At the PET-OMat-S (machine-learned potential) level, the (010) facet of AlIn2NiIr2Ti3 [Amm2, #38] (12.6 Å film) shows a surface energy of 1.54 J/m2.

According to HSE12s, the (10-10) facet of La3Te2S [P-3m1, #164] (11.2 Å film) (remark: doubtful: it includes the strain energy of another functional's geometry) has a surface energy of 0.96 J/m2.

At the hybrid DFT (HSE06) level, the (010) surface of Mg2Zn3Al2 [C2/m] (10.2 Å film) (remark: doubtful: it includes the strain energy of another functional's geometry) shows a surface energy of 0.93 J/m2.

According to r2SCAN+rVV10, the (100) facet of AlNi7 [I4/mmm, #139] (8.7 Å film) (remark: doubtful: it includes the strain energy of another functional's geometry) has a surface energy of 2.82 J/m2.

According to hybrid DFT (HSE06), the (010) facet of Sc6Ge2PTe3 [C2/m, #12] (17.7 Å film) (remark: doubtful: it includes the strain energy of another functional's geometry) has a surface energy of 1.26 J/m2.

At the PET-OMAD-S (machine-learned potential) level, the (100) facet of Ga2MoTi3 [Cmmm, #65] (4.3 Å film) shows a surface energy of 1.86 J/m2.

According to r2SCAN+rVV10, the (110) surface of CoTe2 [C2/m] (10.0 Å film) has a surface energy of 1.00 J/m2.

At the PET-OMat-S (machine-learned potential) level, the (100) surface of SrCuMnGe2 [I-4m2] (4.2 Å film) shows a surface energy of 0.92 J/m2.

According to hybrid DFT (HSE06), the (100) facet of CuHfSiAs [P4/nmm, #129] (7.2 Å film) (remark: doubtful: it includes the strain energy of another functional's geometry) has a surface energy of 1.83 J/m2.

At the DFT-PBEsol level, the (100) facet of In5Hf2 [P4/mbm, #127] (15.3 Å film) shows a surface energy of 1.35 J/m2.

At the DFT (LDA) level, the (101) facet of CoIrTa4 [P4/mcc, #124] (9.8 Å film) (remark: doubtful: it includes the strain energy of another functional's geometry) shows a surface energy of 3.27 J/m2.

At the hybrid DFT (HSE06) level, the (001) facet of CuNiZr2 [P21/m, #11] (11.9 Å film) (remark: doubtful: it includes the strain energy of another functional's geometry) shows a surface energy of 2.06 J/m2.

According to hybrid DFT (HSE06), the (11-20) facet of Ni2PtSi4 [R-3m, #166] (5.5 Å film) (remark: doubtful: it includes the strain energy of another functional's geometry) has a surface energy of 1.65 J/m2.

At the DFT (r2SCAN) level, the (10-10) facet of Y2SiSe [R-3m, #166] (3.5 Å film) shows a surface energy of 1.37 J/m2.

At the DFT-PBEsol level, the (110) facet of ZnRh3Nb2 [P4/mmm, #123] (6.1 Å film) shows a surface energy of 2.40 J/m2.

At the PET-MAD-S 1.6 (machine-learned potential) level, the (110) facet of C54 titanium digermanide (8.6 Å film) shows a surface energy of 1.75 J/m2.

According to SG4, the (11-20) facet of CuAuBa2As2 [P-6m2, #187] (11.0 Å film) (remark: doubtful: it includes the strain energy of another functional's geometry) has a surface energy of 0.73 J/m2.

According to SevenNet-0 (machine-learned potential), the (100) surface of ScRuNiSi2 [I-4m2] (9.6 Å film) has a surface energy of 1.57 J/m2.

According to PET-OMat-S (machine-learned potential), the (11-20) facet of NbZrHf2N4 [R-3m, #166] (7.9 Å film) has a surface energy of 2.19 J/m2.

At the hybrid DFT (HSE06) level, the (11-20) facet of Al2ZnBa [R-3m, #166] (4.3 Å film) (remark: doubtful: it includes the strain energy of another functional's geometry) shows a surface energy of 0.66 J/m2.

According to hybrid DFT (HSE06), the (10-10) facet of Sn2MnY6 [P-62m, #189] (20.9 Å film) (remark: doubtful: it includes the strain energy of another functional's geometry) has a surface energy of 1.07 J/m2.

At the DFT (r2SCAN) level, the (010) surface of Ga4P3Sb [Cm] (4.0 Å film) shows a surface energy of 0.56 J/m2.

At the hybrid DFT (HSE06) level, the (100) surface of Sc2Zn2Sn [P4/mbm] (13.6 Å film) (remark: doubtful: it includes the strain energy of another functional's geometry) shows a surface energy of 1.26 J/m2.

At the PET-OMat-S (machine-learned potential) level, the (110) surface of Mn3Fe3Ni4 [P4/mmm] (3.5 Å film) shows a surface energy of 2.22 J/m2.